## NaNbF6 in R-3, no. 148
r²SCAN results
formation energy from the elements: -3.36 eV atom⁻¹

## CaB6C2 in Cmmm, no. 65
r²SCAN results
formation energy from the elements: -0.22 eV atom⁻¹

## ScZrCo2Ga2 in Pmn21, no. 31
GGA-PBE results
formation energy from the elements: -0.53 eV atom⁻¹

## MgBe4BN2 in R-3m, no. 166
GGA-PBE results
formation energy from the elements: -0.55 eV atom⁻¹

## BaSrHf2O6 in Imm2, no. 44
r2SCAN+rVV10 results
formation energy from the elements: -3.71 eV atom⁻¹

## ZnFeSiO4 in Imma, no. 74
r2SCAN+U results
formation energy from the elements: -2.22 eV atom⁻¹

## MnScO3 in P21/c
r2SCAN+U results
formation energy from the elements: -2.95 eV atom⁻¹

## Sr2CaIr3 in P63/mmc, no. 194
r²SCAN results
formation energy from the elements: -0.20 eV atom⁻¹

## SnV2O5 in Pmmn, no. 59
r2SCAN+rVV10 results
formation energy from the elements: -2.33 eV atom⁻¹

## LaCCl in C2/m, no. 12
r2SCAN+rVV10 results
formation energy from the elements: -1.54 eV atom⁻¹

## RbNaO in P4/nmm, no. 129
HSE06 results
formation energy from the elements: -1.02 eV atom⁻¹

## CuHgO2 in I41/a, no. 88
r²SCAN results
formation energy from the elements: -0.54 eV atom⁻¹

## TlSe-type TlInTe2
r2SCAN+rVV10 results
formation energy from the elements: -0.48 eV atom⁻¹

## MgPtH6 in R-3, no. 148
r²SCAN results
formation energy from the elements: -0.17 eV atom⁻¹

## K3PdH5 in P4/mbm, no. 127
GGA-PBE results
formation energy from the elements: -0.27 eV atom⁻¹

## CdGeN2 in R-3m, no. 166
HSEsol results
formation energy from the elements: 0.28 eV atom⁻¹

## Yb7As3 in P63mc, no. 186
r²SCAN results
formation energy from the elements: -0.99 eV atom⁻¹

## (SBr3)(BBr4) in R3m, no. 160
r2SCAN+D4 results
formation energy from the elements: -0.20 eV atom⁻¹

## LaTiTaO6 in P312, no. 149
GGA-PBE results
formation energy from the elements: -3.18 eV atom⁻¹

## Li3(BF4)F2 in P21/m, no. 11
GGA-PBE results
formation energy from the elements: -2.91 eV atom⁻¹

## La8Mg3NiMn4O24 in R-3, no. 148
r2SCAN+rVV10 results
formation energy from the elements: -3.18 eV atom⁻¹

## Er2Te4O11 in C2/c
r²SCAN results
formation energy from the elements: -2.02 eV atom⁻¹

## Li2CoGe in F-43m, no. 216
r²SCAN results
formation energy from the elements: -0.17 eV atom⁻¹

## V2O5 in Cmcm, no. 63
r2SCAN+rVV10 results
formation energy from the elements: -2.45 eV atom⁻¹
experiment: V2O5 (orthorhombic, Pmmn): formation enthalpy -1551 kJ/mol (298 K)